Simulation summary

Within r²SCAN on HSE06 geometries, titanium at the boron position in c-BN (charge 0, spin 1/2, about D2d symmetry, nucleus: B with 4 N at 1.52 to 1.58 Å, 2.62 Å from the atom with the most spin, mean of 8 alike) is found to have a ¹¹B nuclear quadrupole coupling eQV_zz/h of 0.41 MHz and a spin density integrated over the atom's Voronoi cell of 0.008 electrons. Within r²SCAN on HSE06 geometries, a pair made of boron at the silicon position and phosphorus at the silicon position in hafnon (HfSiO₄) (charge +1, spin 1/2, about Cs symmetry, nucleus: B with 4 O at 1.45 to 1.62 Å, part of the defect, 1.62 Å from the atom with the most spin) is found to have a ¹¹B nuclear quadrupole coupling eQV_zz/h of 1.55 MHz and a spin density integrated over the atom's Voronoi cell of -0.017 electrons.